Simulation summary

[r2SCAN] Hf2Se3Te (P3m1), As at the Te position (site 1 of 2), 1 in 8 (remark: doubtful: it includes the strain energy of another functional's geometry): energy of substitution = 1.00 eV
[r2SCAN] Au5GaSn4 (P1), neutral Sn-on-Au antisite (site 5 of 5), 30-atom cell, from the pure elements: E_form = 0.73 eV
[optB86b-vdW] Ta2Mo3 (I4/mmm): N(E) within ~0.4 eV of EF = 0.562 states/eV per atom
[PBEsol] Ni5Cu (P4/mmm): V/N = 10.5 A^3/atom
[r2SCAN] Ag4Sn2Se5 (C2/m), Bi at the Sn position, 1 in 6: N(E) within ~0.4 eV of EF = 0.416 states/eV per atom
[HSEsol] MnGaAl (Amm2), Zn at the Al position (site 1 of 2), 1 in 12: N(E) within ~0.4 eV of EF = 0.305 states/eV per atom, spin polarization P close to the Fermi level = -15.30 %, net μ_spin per cell = 31.98 μB, largest local magnetic moment (spin contribution) = 3.179 μB
[r²SCAN+rVV10] delta-Pd2Al3, Ag at the Pd position, 1 in 18: N(E) within ~0.4 eV of EF = 0.218 states/eV per atom
[r2SCAN] HfTiGe (I4/mmm), (001) slab, 7.4 Å film: average nearest-neighbor distance ⟨dNN⟩ = 2.697 Å, height difference between the highest and lowest nuclei in the film = 4.890 Å, shortest interatomic distance = 2.673 Å
[PET-OMAD-S (machine-learned potential)] InAl2P2Sb (I-4m2): incompressibility = 65 GPa
[PBEsol] InAlSe2 (C2/c), (001) surface, 7.4 Å film: calculated direct gap Eg,dir = 0.977 eV
[r2SCAN] CoPtO3 (Cmmm): V/N = 10.6 A^3/atom
[r2SCAN] Y2RuAgC (P4/mmm), Cd at the Ag position, 1 in 6: lattice parameter a = 4.992 Å, cell parameter along the c axis = 3.881 Å, mean distance between the dopant and its 22 nearest neighbours = 3.620 Å, relative variation of the volume per atom = 0.338 %